clean W(110) surface, reaction ZrCl4 → ZrCl3* + Cl* at a full inhibitor layer of butanethiol (bound by BuSH → C4H9* + S* + ½ H2; 2.7 per nm²), surface cell area 1.48 nm² by rev-vdW-DF2//r2SCAN+rVV10 (remark: not checked against measurements; the inhibitors move aside, over an unknown barrier; the top may be a constrained point on the way into the layer) → energy of the transition state with respect to the separated reactants -0.06 eV
amorphous SiO2 with 4.1 OH per nm², reaction O-H* + Ru(EtCp)2 → O-Ru(EtCp)* + EtCpH (Ru(EtCp)2 = bis(ethylcyclopentadienyl)ruthenium) at a full inhibitor layer of (dimethylamino)trimethylsilane (bound by SiMe3(NMe2) + H* → SiC3H9* + C2H7N; 2.8 per nm²), less one molecule per cell,, 1.45 nm² cell by r2SCAN+rVV10 (remark: not checked against measurements; one patch of a glass that a learned potential made; the slab has a lower form) → energy of the transition state with respect to the separated reactants 1.69 eV, activation energy from the adsorbed state 2.45 eV, ΔE, separated reactants → adsorbed products 0.62 eV, E(separated products) − E(separated reactants) 2.05 eV
amorphous Al2O3 with 7.2 OH per nm², reaction O-[C3H7Cl2Si]* + MoO2Cl2 → O-MoOCl2(O[C3H7Cl2Si])* at a full inhibitor layer of trichloro(propyl)silane (bound by Si(nPr)Cl3 + H* → SiC3H7Cl2* + HCl; 2.7 per nm²), less one molecule per cell,, 1.11 nm² cell by ωB97M-V//r2SCAN+rVV10 (remark: not checked against measurements; from a constrained structure, not a true saddle; one patch of a glass that a learned potential made; the slab has a lower form) → energy of the transition state with respect to the separated reactants -0.12 eV, activation energy from the adsorbed state 1.01 eV
amorphous HfO2 with 6.7 OH/nm², reaction [C4H10N]* + HfCp(NMe2)3 → NMe2* + [C4H10N]Hf(C5H5)(NMe2)2 (HfCp(NMe2)3 = (cyclopentadienyl)tris(dimethylamido)hafnium) at a full inhibitor layer of butylamine (bound by BuNH2 + OH* → C4H10N* + H2O; 4.2 per nm²), less one molecule per cell,, surface cell area 1.19 nm² by ωB97M-V//r2SCAN+rVV10 (remark: not checked against measurements; from a constrained structure, not a true saddle; one patch of a glass that a learned potential made; the constraint may raise the top) → energy of the transition state with respect to the separated reactants 0.09 eV, activation energy from the adsorbed state 1.03 eV
clean Ru(0001) surface, reaction RuO4 → RuO3* + O* at a full inhibitor layer of thiophene (bound by thiophene → C4H4S*; 2.5 per nm²), surface cell area 1.57 nm² by r2SCAN+rVV10 (remark: not checked against measurements; an unconfirmed saddle) → energy of the transition state with respect to the separated reactants -2.63 eV, activation energy from the adsorbed state 0.36 eV, transition-state destabilization by the inhibitor (positive if raised), inhibited minus uninhibited surface at their respective best sites 2.63 eV
pristine TiN(100), reaction [C2F3O2]* + Ru(EtCp)2 → EtCp* + [C2F3O2]Ru(EtCp)* (Ru(EtCp)2 = bis(ethylcyclopentadienyl)ruthenium) at a full inhibitor layer of CF3COOH (bound by CF3COOH → C2O2F3* + ½ H2; 5.6 per nm²), surface cell area 1.78 nm² by r2SCAN+rVV10 (remark: not checked against measurements; from a constrained structure, not a true saddle) → energy of the transition state with respect to the separated reactants 6.75 eV, activation energy from the adsorbed state 7.49 eV
native copper oxide modeled as Cu2O(100) with 5.6 bridging OH nm⁻², reaction O-H* + AlMe2(OiPr) → O-AlMe2* + iPrOH (AlMe2(OiPr) = isopropoxodimethylaluminium), surface cell area 1.43 nm² by HSE06-D3(BJ)//r2SCAN+rVV10 (remark: r2SCAN+rVV10 missed its lab check on barriers) → energy of the transition state with respect to the separated reactants -1.37 eV
Si2N2O glass, reaction Si-O + HF → Si-F + H-O of one molecule with one Si-O bond, one typical bond, r = 1.61 Å, θ(Si–O–Si) = 122°, nearest neighbors of attacked Si: 3 O and 1 N, of leaving O: 2 Si by PBE0-D3(BJ) on r2SCAN+rVV10 geometries (remark: barely checked against measurements; a learned potential made the glass; other bonds change too; probably about 0.2 eV too low, to judge by coupled cluster on molecules; the highest of 2 saddles; the attacked bond doesn't fully break) → energy of the activated complex relative to the free gas and the bare glass 1.45 eV, transition-state energy above the molecule's lowest state beside the bond 1.69 eV
amorphous WO3 with 4.1 OH per nm² (a model of tungsten's native oxide), reaction O-H* + MoCl5 → O-MoCl4* + HCl at a full inhibitor layer of bis(dimethylamino)dimethylsilane (bound by SiMe2(NMe2)2 + 2 H* → SiC4H13N* + C2H7N; 2.0 per nm²), less one molecule per cell,, 1.46 nm² cell by rev-vdW-DF2//r2SCAN+rVV10 (remark: not checked against measurements; a structure isn't fully relaxed; from a constrained structure, not a true saddle; one patch of a glass that a learned potential made) → energy of the transition state with respect to the separated reactants -1.21 eV, activation energy from the adsorbed state 0.38 eV, transition-state destabilization by the inhibitor (positive if raised), inhibited minus uninhibited surface at their respective best sites -1.11 eV
amorphous Ta2O5 with 4.7 OH/nm², reaction [C6H5N]H* + Hf(NMe2)4 → [C6H5N]Hf(NMe2)3* + HNMe2 (Hf(NMe2)4 = tetrakis(dimethylamido)hafnium) at a full inhibitor layer of aniline (bound by aniline + OH* → C6H6N* + H2O; 3.9 per nm²), less one molecule per cell,, surface cell area 1.27 nm² by r2SCAN+rVV10 (remark: not checked against measurements; from a constrained structure, not a true saddle; one patch of a glass that a learned potential made; the slab has a lower form; the true top may be higher) → energy of the transition state with respect to the separated reactants -0.20 eV, activation energy from the adsorbed state 0.59 eV
BPSG oxide with atomic ratios B/Si = 3/14 and P/Si = 2/14 (simulation cell Si28B6P4O75), reaction P-O + H2O → P-OH + H-O of one molecule with one P-O bond, attack on P in one PO4 unit, breaking a representative 1.57 Å bond to the O that bridges 1 P and 1 Si at 127° by PBE0-D3(BJ) on r2SCAN+rVV10 geometries (remark: barely checked against measurements; the glass is a bond-switching model; other bonds change too; probably about 0.2 eV too low, to judge by coupled cluster on molecules; the highest of 3 saddles; the H passes by way of another atom; a higher saddle may lie on the way) → energy of the activated complex relative to the free gas and the bare glass 1.38 eV
a-Si3N4 with an areal density of 4.3 per nm² for NH2 and 4.3 per nm² for NH, reaction N-H* + MoCp2H2 → N-MoH(C5H5)2* + H2 (MoCp2H2 = bis(cyclopentadienyl)dihydridomolybdenum) at a full inhibitor layer of acetylacetone (enol) (bound by Hacac + NH2* → C5H7O2* + NH3; 3.4 per nm²), surface cell area 1.16 nm² by optB88-vdW//r2SCAN+rVV10 (remark: not checked against measurements; from a constrained structure, not a true saddle; its edge-sharing tetrahedra may be unusually reactive; its electronic state is in doubt; one patch of a glass that a learned potential made; the slab has a lower form) → energy of the transition state with respect to the separated reactants 5.69 eV, activation energy from the adsorbed state 6.51 eV, transition-state destabilization by the inhibitor (positive if raised), inhibited minus uninhibited surface at their respective best sites 4.11 eV
bare NiSi(010), in the setting Pnma, whose b is the shortest axis, reaction HfCl4 → HfCl3* + Cl* at a full inhibitor layer of (dimethylamino)trimethylsilane (bound by SiMe3(NMe2) → SiC5H14N* + ½ H2; 0.9 per nm²), 1.13 nm² cell by rev-vdW-DF2//r2SCAN+rVV10 (remark: not checked against measurements; the slab has a lower form) → energy of the transition state with respect to the separated reactants -0.92 eV, activation energy from the adsorbed state 0.47 eV, transition-state destabilization by the inhibitor (positive if raised), inhibited minus uninhibited surface at their respective best sites 0.39 eV, ΔE, separated reactants → adsorbed products -1.29 eV
clean Pt(111) surface, reaction Ru(chd)(CO)3 → RuC9H8O3* (in which its Ru-C bond parts; Ru(chd)(CO)3 = tricarbonyl(1,3-cyclohexadiene)ruthenium), surface cell area 1.07 nm² by rev-vdW-DF2//r2SCAN+rVV10 (remark: r2SCAN+rVV10 missed its lab check on barriers; its electronic state is in doubt; the saddle may be that of another motion) → energy of the transition state with respect to the separated reactants -0.48 eV
organosilicate glass (SiCOH) with CH3/Si = 2/3 (Si27C18O45H54 model), reaction Si-CH3 + HCl → Si-Cl + CH4 of one molecule with one Si-CH3 bond, averaged over 3 representative bonds by PBE0-D3(BJ) on r2SCAN+rVV10 geometries (remark: barely checked against measurements; the glass is a bond-switching model; probably about 0.2 eV too low, to judge by coupled cluster on molecules) → energy of the activated complex relative to the free gas and the bare glass 1.73 eV, transition-state energy above the molecule's lowest state beside the bond 1.91 eV
clean Mo(110) surface, reaction Ru(tmm)(CO)3 → C7H5O3Ru* + H* (by C-H scission; Ru(tmm)(CO)3 = tricarbonyl(trimethylenemethane)ruthenium) at a full inhibitor layer of (dimethylamino)trimethylsilane (bound by SiMe3(NMe2) → SiC5H14N* + ½ H2; 2.0 per nm²), surface cell area 1.54 nm² by optB88-vdW//r2SCAN+rVV10 (remark: not checked against measurements; the top may be a constrained point on the way into the layer) → energy of the transition state with respect to the separated reactants 0.20 eV, transition-state destabilization by the inhibitor (positive if raised), inhibited minus uninhibited surface at their respective best sites 4.48 eV
clean Cu(111) surface, reaction RuO4 → RuO4* (between the inhibitors) at a full inhibitor layer of butylamine (bound by BuNH2 → C4H10N* + ½ H2; 6.1 per nm²), surface cell area 1.48 nm² by optB88-vdW//r2SCAN+rVV10 (remark: not checked against measurements; the top may be a constrained point on the way into the layer) → energy of the transition state with respect to the separated reactants 0.86 eV
low-k organosilicate glass (SiCOH) with a 1:3 CH3:Si ratio (Si30C10O55H30 supercell), reaction Si-CH3 + NH3 → Si-NH2 + CH4 of one molecule with one Si-CH3 bond, at one 1.84 Å Si–C linkage selected for a low-energy saddle point, target Si bonded to 3 O and 1 C, leaving C to 3 H and 1 Si, with Si–C–X angles of 107°, 113° and 114° by rev-vdW-DF2 on r2SCAN+rVV10 geometries (remark: barely checked against measurements; the glass is a bond-switching model; probably about 0.2 eV too low, to judge by coupled cluster on molecules) → energy of the activated complex relative to the free gas and the bare glass 1.88 eV, transition-state energy above the molecule's lowest state beside the bond 1.91 eV
hydroxylated m-ZrO2(-111) with 4.5 bridging OH/nm², reaction O-H* + Ru(EtCp)2 → O-Ru(EtCp)* + EtCpH (Ru(EtCp)2 = bis(ethylcyclopentadienyl)ruthenium) at a full inhibitor layer of trimethoxy(propyl)silane (bound by Si(nPr)(OMe)3 + H* → SiC5H13O2* + CH4O; 2.3 per nm²), surface cell area 1.33 nm² by HSE06-D3(BJ)//r2SCAN+rVV10 (remark: not checked against measurements; from a constrained structure, not a true saddle) → energy of the transition state with respect to the separated reactants 4.05 eV, activation energy from the adsorbed state 4.83 eV, transition-state destabilization by the inhibitor (positive if raised), inhibited minus uninhibited surface at their respective best sites 3.27 eV
dimerized (100) face of Si0.5Ge0.5 (2×1 reconstruction, every dimer atom singly Cl-terminated), reaction Si2H6 → SiH2(SiH3)* + H* (opening one of the surface's Si-Ge bonds), surface cell area 1.22 nm² by rev-vdW-DF2//r2SCAN+rVV10 (remark: r2SCAN+rVV10 missed its lab check on barriers; a lower path may exist; one random arrangement of the alloy) → energy of the transition state with respect to the separated reactants 1.52 eV
SiN:H (amorphous, H content 20 at.%, model Si44N62H26), reaction Si-N + H2O → Si-OH + H-N of one molecule with one Si-N bond, averaged over 3 representative bonds by PBE0-D3(BJ) on r2SCAN+rVV10 geometries (remark: barely checked against measurements; the glass is a bond-switching model; probably about 0.2 eV too low, to judge by coupled cluster on molecules; many such bonds gave no path; at some sites the attacked bond doesn't fully break; at some sites it includes a lasting rearrangement of the glass) → energy of the activated complex relative to the free gas and the bare glass 1.87 eV
hybrid organosilica glass (SiCOH) with CH2 substituted for one in four bridging oxygens (simulation cell Si32C16O48H32), reaction Si-C + NH3 → Si-NH2 + H-C of one molecule with one Si-C bond, for one representative 1.87 Å Si–C bond, attacked Si coordinated by 2 O and 2 C, leaving C by 2 H and 2 Si, at 109°, 110° and 111° to the breaking bond by rev-vdW-DF2 on r2SCAN+rVV10 geometries (remark: barely checked against measurements; the glass is a bond-switching model; probably about 0.2 eV too low, to judge by coupled cluster on molecules) → energy of the activated complex relative to the free gas and the bare glass 2.21 eV, transition-state energy above the molecule's lowest state beside the bond 2.63 eV
a-Si:H with 10 at.% H (H12Si108 model), reaction Si-H + H2 → Si-H + H2 of one molecule with one Si-H bond, lowest of all such bonds tested by PBE0-D3(BJ) on r2SCAN+rVV10 geometries (remark: barely checked against measurements; a learned potential made the glass; some cells of the glass have a lower form; probably about 0.2 eV too low, to judge by coupled cluster on molecules; a higher saddle may lie on the way) → energy of the activated complex relative to the free gas and the bare glass 1.86 eV
P-doped silica glass (PSG, atomic P/Si = 1/8, Si32P4O74 supercell), reaction P=O + HF → P(F)-OH of one molecule with one P=O bond, attack on P with 4 O ligands, at one double bond of length 1.46 Å selected for a low TS, its O attached to 1 P by r2SCAN on r2SCAN+rVV10 geometries (remark: barely checked against measurements; the glass is a bond-switching model; other bonds change too; probably about 0.2 eV too low, to judge by coupled cluster on molecules; the highest of 2 saddles) → energy of the activated complex relative to the free gas and the bare glass 0.16 eV, transition-state energy above the molecule's lowest state beside the bond 0.65 eV